Calculated properties

- Ta(CH<sub>3</sub>O)<sub>3</sub>Cl<sub>2</sub> + CH<sub>3</sub>OH → Ta(CH<sub>3</sub>O)<sub>4</sub>Cl + HCl protolysis transition state in the gas phase, singlet pathway: ωB97X-D3(BJ) H-Cl distance (forming bond) 1.35 Å, H-Cl Mayer bond order (forming bond) 0.80
- InGaZnO<sub>4</sub> (amorphous, surface OH: 6.9 nm⁻²), band of the C-N stretch of NH bonded to C and Si (mixed with the rock of CH3 bonded to C; Si-N stretch of NH bonded to C and Si; one mode per cell) at the reacting site before the step O-SiH2(NHtBu)* + H2O → O-SiH2(OH)* + tBuNH2 (earlier: SiH2(NHtBu)2 binds at O-H and loses NHtBu as tBuNH2), supercell cross-section 1.2 nm²: PBEsol (remark: not checked against measurements; one small patch, and a learned potential made the glass) infrared intensity (per cell, field normal to the surface) 3.6 km/mol
- C1 Mo2 (Pbcn, no. 60), vacancy-mediated Pd diffusion, on the Mo site, paired with a V_Mo, axes a < c < b: optB86b-vdW on r2SCAN geometries (remark: the same calculation in r2SCAN missed its lab check) activation energy of diffusion at a fixed vacancy concentration 2.42 eV
- reaction Al(hfac)(CH3)2* → Al(hfac)(CH3)* + CH3* on Rh(100), hfac: hexafluoroacetylacetonate: harmonic transition-state theory on RPBE//rev-vdW-DF2 (remark: the reactant is unbound in this method, so this means little) log10 of the forward rate constant in s⁻¹ (200 °C) 12.7, log10 of the forward rate constant in s⁻¹ (300 °C) 12.8, log10 of the forward rate constant in s⁻¹ (400 °C) 12.8
- fluorinated bixbyite Y<sub>2</sub>O<sub>3</sub>(111) surface (3.1 bridging F/nm²), F atom (in C5HF6O2; bonded to C; 3.2 Å above the adsorbate-free surface's top heavy atom; one of 3 alike) of reacted hexafluoroacetylacetone (enol) (split into C5HF6O2 (on Y) and H (on O)), surface concentration Γ = 0.52 nm⁻²: r2SCAN ΔSCF on r2SCAN+rVV10 geometries (remark: its lab check passed, but had no case like this; other products may be lower) core-level F 1s binding energy (from the vacuum level of the adsorbate-free surface, calibrated to one measured line) 693.34 eV
- theta-Al<sub>2</sub>O<sub>3</sub>, N-N pair (N<sub>O</sub>–N<sub>O</sub>), charge -1, spin 1/2, on the O site with 3 Al at a mean 1.79 Å and the O site with 3 Al at a mean 1.79 Å, about C2h symmetry, nucleus: Al with 1 N at 1.85 Å and 5 O at 1.90 to 2.05 Å, 1.85 Å from the atom with the most spin, mean of 2 alike: DD-PBE0 on HSE06 geometries (remark: this charge is never the stable one; the isotropic part lacks core polarization) isotropic ²⁷Al hyperfine coupling a -21.2 MHz, axial ²⁷Al hyperfine coupling b (A∥ = a + 2b) -0.65 MHz
- hydroxylated (-111) surface of monoclinic HfO<sub>2</sub> with 2.3 terminal and 2.3 bridging OH groups per nm², N atom (in C8H19N2OW; bonded to C and W, and to Hf of the surface) of the adsorbed product of the step O-W(NtBu)2(NMe2)* + H2O → O-W(NtBu)2(OH)* + HNMe2 (earlier: W(NtBu)2(NMe2)2 binds at O-H and loses NMe2 as HNMe2), surface concentration Γ = 0.76 nm⁻²: HSE06 ΔSCF on r2SCAN+rVV10 geometries (remark: its lab check passed, but had no case like this; the product may have lower forms) core-level N 1s binding energy (from the vacuum level of the adsorbate-free surface, calibrated to one measured line) 402.37 eV
- amorphous gallium-zinc oxide (1:5 Ga:Zn), O atom (bonded to 1 Ga and 3 Zn; to 1 Ga and 2 Zn without the defect; 3.00 Å from the defect) at an O vacancy holding one H (charge +1; as H on metal; the missing O was bonded to 4 Zn; nearest metals Zn at 1.8 Å, Zn at 1.9 Å, Zn at 2.6 Å, Zn at 2.7 Å and Zn at 3.1 Å): r2SCAN (remark: such values missed their lab check; a learned potential made the glass) quadrupole coupling C_Q of ¹⁷O 2.60 MHz, field-gradient asymmetry η 0.42
- reaction Ru(Me-amd)2(CO)2* → Ru(Me-amd)2(CO)* + CO* on Ru(0001) precovered with 5.0 H per nm², 1.59 nm² cell, Me-amd: N,N'-dimethylacetamidinate: rev-vdW-DF2 (remark: the search may have missed a lower arrangement of the layer) magnitude of the transition state's imaginary frequency (rigid slab) 164 cm-1, net Bader charge on the adsorbate in the transition state -1.02 e, zero-point correction to the forward barrier -0.04 eV
- reaction Ir(hfac)(CO)2* → Ir(hfac)(CO)* + CO* on Ir(111) precovered with 4.3 C2H5 per nm², 1.61 nm² cell, hfac: hexafluoroacetylacetonate: rev-vdW-DF2 Ir-C distance in the transition state (breaking bond) 2.86 Å, magnitude of the transition state's imaginary frequency (rigid slab) 112 cm-1, net Bader charge on the adsorbate in the transition state -0.58 e, zero-point correction to the forward barrier -0.02 eV
- GaN:Zr (P6_3mc, N_Zr = 6.1×10²⁰ cm⁻³, substitutional on 1.39% of the Ga sublattice), neutral dopants in a periodic supercell, undoped r2SCAN lattice parameters, without SOC: LAK on r2SCAN geometries (remark: not checked against measurements) shift of the valence band edge on doping (aligned at the host's cores) -0.045 eV, spectral weight kept by the valence band edge 97 %, share of the valence band edge on Zr 0.1 %, shift of the conduction band edge on doping (aligned at the host's cores) -0.005 eV, spectral weight kept by the conduction band edge 98 %, share of the conduction band edge on Zr 0.3 %
- α-Ge, Ga-C pair (Ga<sub>Ge</sub>–C<sub>Ge</sub>), at the measured lattice, charge -1, C3v symmetry, local vibrational mode: the 2nd highest of 2: HSE06 harmonic wavenumber (64-site cell, one k-point) 543 cm-1
- V_O–N pair near the amorphous Al<sub>2</sub>O<sub>3</sub>/β-Ga<sub>2</sub>O<sub>3</sub>(-201) heterointerface, 0.7 Å deep in a-Al<sub>2</sub>O<sub>3</sub>, measured from interface 2: HSE06 (remark: one site in one model; a lower structure may be missing; not checked against measurements) passivation reaction energy (negative if exothermic) exchanging atoms with N2 molecules (Fermi level at mid-gap of β-Ga2O3) 3.12 eV, passivation reaction energy (negative if exothermic) from NH3, releasing 3/2 H2 (Fermi level at mid-gap of β-Ga2O3) 4.23 eV
- anatase TiO<sub>2</sub>, Co dopant on a Ti site, M<sub>tot</sub> = 2 μ_B at q = +1, M<sub>tot</sub> = 1 μ_B at q = 0: r2SCAN (remark: the same atoms are lower as another defect; such barriers missed their lab check, and real ones can be far lower) Marcus capture barrier (electron capture at charge +1) 0.66 eV
- wurtzite InN (P63mc), C on N's site, neutral, 1 unpaired electron, 1e20 defects/cm³: HSE06 (partly with r2SCAN force constants) + T-matrix and Boltzmann transport (remark: the same calculation in r2SCAN missed its lab check; leaves out scattering by the defect's spin or reorientation; rough, as its electronic state depends on the k-points) lattice thermal conductivity at 300 K (perpendicular to c) 43.9 W/(m K), lattice thermal conductivity at 300 K (along c) 58.7 W/(m K)
- additional zinc atom in an amorphous SiOCN matrix containing 11% hydrogen, q = +2, E<sub>F</sub> = E<sub>g</sub>/2 above the VBM, average of the lowest-energy sites of all cells: DD-PBE0 on r2SCAN geometries (remark: not checked against measurements; the glass is a bond-switching model) solution energy (against a free Zn atom) 1.28 eV
- gas-phase proton-transfer reaction Ga(C<sub>2</sub>H<sub>5</sub>)F<sub>2</sub> + HF → GaF<sub>3</sub> + C<sub>2</sub>H<sub>6</sub>: ωB97X-D3(BJ) Ga-C distance (reacting bond in the first reactant) 1.94 Å, Ga-C Mayer bond order (reacting bond in the first reactant) 1.06, Hirshfeld charge on the Ga in the first reactant 0.67 e, H-F distance (reacting bond in the second reactant) 0.93 Å, H-F Mayer bond order (reacting bond in the second reactant) 0.97
- wurtzite AlN (P6<sub>3</sub>mc, no. 186), Zn dopant on an Al site, charge 0, spin 1/2, about C3v symmetry, nucleus: N with 3 Al at 1.85 to 1.89 Å and 1 Zn at 1.97 Å, 3.3 Å from the atom with the most spin, mean of 3 alike: r2SCAN on HSE06 geometries (remark: in a test radical the isotropic part was over 25% off the all-electron value) isotropic ¹⁴N hyperfine coupling a 3.08 MHz, axial ¹⁴N hyperfine coupling b (A∥ = a + 2b) 3.11 MHz
- oxygen vacancy in amorphous Ga–Zn–O (Ga:Zn = 5:1), number of atoms: 174, sample index: 4: HSE06 + transition-state theory with r2SCAN prefactors (remark: a learned potential made the glass; not checked against measurements; corrected for the glass's own relaxation) log10 of the defect's diffusivity in cm²/s (at 100 °C, Fermi level at the conduction band minimum, with trapping at charge 0) -37.6
- ζ-Nb<sub>2</sub>O<sub>5</sub>, Fe dopant on a Nb site: DD-RSH-CAM (remark: a charge may not be stable; this method missed its lab check on levels) emission width at 300 K (electron capture at charge -1) 0.81 eV
- amorphous indium-zinc oxide (1:3 In:Zn), O atom (bonded to 3 In and 1 Zn at 2.09 to 2.21 Å), defect-free, melt-quenched sample 7: r2SCAN (remark: such values missed their lab check; a learned potential made the glass) quadrupole coupling C_Q of ¹⁷O 2.75 MHz, field-gradient asymmetry η 0.85
- reaction Cu(hfac)(vtms)* + H* → Cu(vtms)* + Hhfac* on Al/Cu-terminated θ-CuAl2(101), Hhfac: hexafluoroacetylacetone (enol), hfac: hexafluoroacetylacetonate, vtms: vinyltrimethylsilane, SiC5H12: RPBE//rev-vdW-DF2 (remark: this method puts whole depositions too far uphill) reaction energy (each species adsorbed separately) -0.13 eV
- product complex of the gas-phase silylation Ta((CH3)3CN)(N(CH3)2)3 + SiHCl3 → Ta((CH3)3CN)(N(CH3)2)2(SiCl3) + HN(CH3)2, singlet state: ωB97X-D3(BJ) entropy at 298 K and 1 bar relative to the separated reactants -181.6 J/(mol K), total Hirshfeld charge on the first reactant's atoms 0.18 e
- thermal ALD of ZrAl3 on Al-terminated D023-ZrAl3(110) from Zr(N(CH3)2)4, then AlI3, then H2, doses: 10 Pa for 2 s then 100 Pa for 10 s then 100 Pa for 10 s, with 5 s purges: a mean-field microkinetic model on optB88-vdW//rev-vdW-DF2 (worse than guessing on published processes) (remark: this model missed its lab check; growth from the precursor alone may be false; the model has no sink for the precursor's carbon, so any that stays limits growth; saturation is unsure, as dense layers rebuild the surface; no growth of ZrAl3, with solid ZrN favoured; that may be false, as this functional puts deposition too far uphill) net Al growth per cycle (100 °C) -0.014 atoms/nm², net Zr growth per cycle (100 °C) 0.00 atoms/nm²
- β-Si<sub>3</sub>N<sub>4</sub>, Cd dopant on a Si site, charge -1, spin 1/2, about Cs symmetry, nucleus: Si with 4 N at 1.73 to 1.74 Å, 3.3 Å from the atom with the most spin, mean of 2 alike: HSE06 (remark: the isotropic part lacks core polarization) principal ²⁹Si hyperfine value (smallest in size) 1.66 MHz, principal ²⁹Si hyperfine value (middle in size) 3.02 MHz, principal ²⁹Si hyperfine value (largest in size) 3.11 MHz
- gas-phase abstraction MoH2(EtCp)2 + CH3 → MoH2(cyclo[C(CHCH3)CHCHCHCH])(EtCp) + CH4: ωB97M-V//ωB97X-D3(BJ) Eckart tunneling factor at the highest transition state (100 °C) 9.3, Eckart tunneling factor at the highest transition state (200 °C) 3.7, Eckart tunneling factor at the highest transition state (300 °C) 2.4, Eckart tunneling factor at the highest transition state (400 °C) 1.9
- hydroxylated (101) face of α-cristobalite SiO<sub>2</sub> with 4.9 OH nm⁻² present as single silanols, band of the O-H stretch of weakly hydrogen-bonded OH bonded to Si (the lower in wavenumber of 2 such; one mode per cell) at the reacting site before the step O-SiMe3* + MoO2Cl2 → O-MoO2Cl* + SiMe3Cl (earlier: SiMe3(NMe2) binds at O-H and loses NMe2 as HNMe2), supercell cross-section 1.6 nm²: r2SCAN+rVV10 (remark: such values missed their lab check in r2SCAN+rVV10; rough for a hydrogen-bonded group) anharmonic wavenumber (Morse estimate) 3499 cm-1
- reaction Ru(tmm)(CO)3* → Ru(tmm)(CO)2* + CO* on Al-terminated RuAl(100) precovered with 1.9 tmm per nm², 1.61 nm² cell, tmm: trimethylenemethane: rev-vdW-DF2 Ru-C distance in the transition state (breaking bond) 2.73 Å, magnitude of the transition state's imaginary frequency (rigid slab) 92 cm-1, net Bader charge on the adsorbate in the transition state -2.75 e, zero-point correction to the forward barrier -0.03 eV
- Sr-Si co-doped wurtzite GaN with 8.33% Sr and 8.33% Si on the cation sites, zero external stress, single Ga<sub>40</sub>Sr<sub>4</sub>Si<sub>4</sub>N<sub>48</sub> SQS cell, lowest-lying free (unconstrained) switching path found, 48-f.u. cell: PBEsol (remark: not checked against measurements) switching barrier 85.8 meV per formula unit
- substrate-free ZrO<sub>2</sub> film with a thickness of 6 cation layers, cut parallel to the (111) plane of the polar Pca21 crystal, polarization along c, 1 OH⁻ added on the face P points toward and 1 H⁺ on the face it points away from, 2 La replacing Zr with 1 O vacancy per 46 Å² cell, dopants in the first cation layer of the face P points toward: r2SCAN+rVV10 (remark: not checked against measurements; sensitive to the arrangement of H; the k-mesh can miss a band edge) ionisation energy (polarization's positive face) 5.54 eV, ionisation energy (polarization's negative face) 6.30 eV, electron affinity (polarization's positive face) 1.24 eV, electron affinity (polarization's negative face) 2.01 eV, calculated band gap (counting any surface states) 4.30 eV
- TiN(100) in which 2.8 N per nm² have been replaced by O, from an initially bare slab, recoil ejection of TiO from the surface, kick away from the surface along its normal, on TiO as a whole incl. bridging ligands, 3 Ti-N, 1 Ti-O and 4 O-Ti anchoring bonds, Ti 0.22 Å below the topmost atom, 0.71 nm² cell, 0 K: r2SCAN molecular dynamics (remark: not checked against measurements; the threshold for a recoil of one of its atoms alone could be quite different) threshold recoil energy 10.6 eV, ratio of the threshold recoil energy to the frozen-atom removal energy 0.90
- reaction of HOCl with SiH(GeH<sub>3</sub>)<sub>3</sub> in water to give HCl and Si(OH)(GeH<sub>3</sub>)<sub>3</sub>, 1 M undissociated species in pure water, implicit solvent only: PBE0-D3(BJ)/SMD//B3LYP-D4 (remark: checked against only a few measurements) Gibbs energy of reaction at 25 °C -306.7 kJ/mol